First-principles data

Within RPBE-D3(0) on r²SCAN+rVV10 geometries, one He atom on free-standing monolayer h-BN with a triangular nine-atom hole (six B and three N) whose 9 rim atoms each carry one H (remark: r2SCAN+rVV10 missed its lab check on the few such cases measured; partly strain, at r2SCAN+rVV10's lattice constant; only a gas that has settled in a well meets a barrier) is found to have an energy at the top of the permeation barrier, measured from the gas-phase level of -0.040 eV.